First-principles data

GFN1-xTB (tight binding) predicts that W4S7Se (space group P3m1) (at 2 gigapascals) (remark: doubtful) has an electron effective mass m* of 0.95 mₑ.